Calculations on Zn$_{5}$O$_{4}$ [P$\bar{4}$m2, No. 115] with DFT-r2SCAN yield a calculated density of 5.95 g/cm³, an energy relative to competing phases of 31 meV/atom, a cohesive energy of 3.50 eV atom⁻¹ and a D(E$_{F}$) of 0.04 per eV per atom. With r2SCAN+rVV10, we obtain for ZrRh$_{2}$S$_{5}$ [P$\bar{1}$, No. 2] a calculated density of 4.94 g/cm³, an energy relative to competing phases of 202 meV/atom and a cohesive energy of 5.00 eV atom⁻¹. With DFT-r2SCAN, we obtain for Zn$_{3}$Li$_{2}$P$_{2}$H$_{2}$ [Pmm2, No. 25] a calculated density of 2.73 g/cm³, an energy relative to competing phases of 57 meV/atom, a cohesive energy of 2.49 eV atom⁻¹ and a D(E$_{F}$) of 0.07 per eV per atom. Calculations on SnSc$_{2}$Au$_{2}$S$_{4}$ [P3m1, No. 156] with r2SCAN+rVV10 yield a calculated density of 6.05 g/cm³, an energy relative to competing phases of 136 meV/atom, a cohesive energy of 4.75 eV atom⁻¹ and a D(E$_{F}$) of 0.19 per eV per atom. Calculations on Mo$_{3}$Fe$_{4}$O$_{15}$ [P3, No. 143] with r2SCAN+U yield a calculated density of 3.32 g/cm³ and an energy relative to competing phases of 110 meV/atom. Calculations on Al$_{3}$RuCr [Cmmm, No. 65] with DFT-r2SCAN yield a calculated density of 5.51 g/cm³, an energy relative to competing phases of 108 meV/atom, a cohesive energy of 4.56 eV atom⁻¹ and a D(E$_{F}$) of 0.22 per eV per atom. Calculations on Sc$_{2}$LaN$_{3}$ [C2/m, No. 12] with DFT-r2SCAN yield a calculated density of 5.56 g/cm³ and a cohesive energy of 6.28 eV atom⁻¹. With r2SCAN+rVV10, we obtain for SiTeO$_{5}$ [Fddd, No. 70] a calculated density of 3.28 g/cm³, an energy relative to competing phases of 107 meV/atom and a cohesive energy of 4.86 eV atom⁻¹. Calculations on ZrCuSbO$_{5}$ [Cc, No. 9] with r2SCAN+rVV10 yield a calculated density of 6.09 g/cm³, an energy relative to competing phases of 111 meV/atom and a cohesive energy of 5.51 eV atom⁻¹. With DFT-r2SCAN, we obtain for ScRhCu2 [P3] a calculated density of 8.11 g/cm³, an energy relative to competing phases of 29 meV/atom, a cohesive energy of 4.82 eV atom⁻¹ and a D(E$_{F}$) of 0.28 per eV per atom. With DFT-r2SCAN, we obtain for CuLi$_{2}$AsS$_{4}$ [I$\bar{4}$, No. 82] a calculated density of 2.97 g/cm³, an energy relative to competing phases of 8 meV/atom and a cohesive energy of 3.45 eV atom⁻¹. Calculations on Rh$_{4}$FeCu$_{3}$O$_{9}$ [P$\bar{6}$m2, No. 187] with r2SCAN+U yield a calculated density of 6.77 g/cm³. Calculations on SnAuTe$_{3}$ [R3m, No. 160] with r2SCAN+rVV10 yield a calculated density of 8.35 g/cm³, an energy relative to competing phases of 45 meV/atom, a cohesive energy of 3.07 eV atom⁻¹ and a D(E$_{F}$) of 0.47 per eV per atom. With r2SCAN+rVV10, we obtain for Te$_{2}$S$_{5}$ [P$\bar{1}$, No. 2] a calculated density of 3.44 g/cm³, an energy relative to competing phases of 85 meV/atom and a cohesive energy of 2.83 eV atom⁻¹. With DFT-r2SCAN, we obtain for Co2Ge3S8 [P-4] a calculated density of 3.51 g/cm³, an energy relative to competing phases of 24 meV/atom and a cohesive energy of 3.86 eV atom⁻¹. Calculations on TiMgYN$_{3}$ [Pnma, No. 62] with DFT-r2SCAN yield a calculated density of 4.16 g/cm³ and a cohesive energy of 5.60 eV atom⁻¹. Calculations on CrInBr$_{7}$ [P6$_{3}$/mmc, No. 194] with r2SCAN+U+rVV10 yield a calculated density of 4.24 g/cm³, an energy relative to competing phases of 330 meV/atom and a D(E$_{F}$) of 0.42 per eV per atom. With DFT-r2SCAN, we obtain for CuBS$_{2}$ [Pmc2$_{1}$, No. 26] a calculated density of 4.07 g/cm³ and a cohesive energy of 4.40 eV atom⁻¹. Calculations on Mn6Ru2C [I4/mmm] with DFT-r2SCAN yield a calculated density of 7.68 g/cm³, an energy relative to competing phases of -31 meV/atom, a cohesive energy of 4.56 eV atom⁻¹ and a D(E$_{F}$) of 0.35 per eV per atom. With r2SCAN+rVV10, we obtain for Cu$_{2}$Se$_{3}$ [R$\bar{3}$m, No. 166] a calculated density of 6.03 g/cm³, an energy relative to competing phases of 24 meV/atom, a cohesive energy of 3.41 eV atom⁻¹ and a D(E$_{F}$) of 0.48 per eV per atom. Calculations on WNi$_{2}$O$_{6}$ [P2/c, No. 13] with r2SCAN+U yield a calculated density of 5.58 g/cm³ and an energy relative to competing phases of 93 meV/atom. Calculations on K8MgSc6GeS16 [P2/m] with DFT-HSE06 yield a calculated density of 2.72 g/cm³. Calculations on Cu$_{2}$Se [P42$_{1}$2, No. 90] with r2SCAN+rVV10 yield a calculated density of 6.38 g/cm³, an energy relative to competing phases of 59 meV/atom, a cohesive energy of 3.75 eV atom⁻¹ and a D(E$_{F}$) of 0.02 per eV per atom. In experiments on Cu2Se (berzelianite, Fm-3m), the density is 6.835 g/cm³ (X-ray). In experiments on Cu2Se (phase not stated), the cohesive energy is 3.34 eV per atom (heats of formation). Calculations on Zn3HfO5 [Pbcm] with DFT-r2SCAN yield a calculated density of 6.96 g/cm³, an energy relative to competing phases of 143 meV/atom and a cohesive energy of 4.99 eV atom⁻¹. Calculations on Bi$_{5}$Rh$_{4}$Ni [Cmcm, No. 63] with r2SCAN+rVV10 yield a calculated density of 12.85 g/cm³, an energy relative to competing phases of 139 meV/atom, a cohesive energy of 4.15 eV atom⁻¹ and a D(E$_{F}$) of 0.57 per eV per atom. With r2SCAN+rVV10, we obtain for TiAl$_{2}$AuS$_{5}$ [Pc, No. 7] a calculated density of 4.41 g/cm³, an energy relative to competing phases of 43 meV/atom, a cohesive energy of 4.67 eV atom⁻¹ and a D(E$_{F}$) of 0.13 per eV per atom. Calculations on AlPtMn$_{2}$ [Pm, No. 6] with DFT-r2SCAN yield a calculated density of 9.57 g/cm³, an energy relative to competing phases of 81 meV/atom, a cohesive energy of 4.48 eV atom⁻¹ and a D(E$_{F}$) of 0.34 per eV per atom. With DFT-r2SCAN, we obtain for WZrNiN$_{4}$ [Pnma, No. 62] a calculated density of 7.48 g/cm³ and a cohesive energy of 6.06 eV atom⁻¹. With DFT-r2SCAN, we obtain for SnNaN [P6$_{3}$mc, No. 186] a calculated density of 4.95 g/cm³, an energy relative to competing phases of 5 meV/atom and a cohesive energy of 3.22 eV atom⁻¹. Calculations on Mn$_{2}$CuSrO$_{5}$ [Pnma, No. 62] with DFT-r2SCAN yield a calculated density of 5.44 g/cm³, an energy relative to competing phases of 91 meV/atom and a cohesive energy of 4.98 eV atom⁻¹. Calculations on pilsenite (Bi$_{4}$Te$_{3}$) [R$\bar{3}$m, No. 166] with r2SCAN+rVV10 yield a calculated density of 8.32 g/cm³, an energy relative to competing phases of -8 meV/atom, a cohesive energy of 2.71 eV atom⁻¹ and a D(E$_{F}$) of 0.02 per eV per atom. As measured, it has a density of 8.45 g/cm³ (pilsenite). Calculations on GdIn2O4 [C2/m] with DFT-r2SCAN yield a calculated density of 7.55 g/cm³, an energy relative to competing phases of 128 meV/atom and a cohesive energy of 5.19 eV atom⁻¹.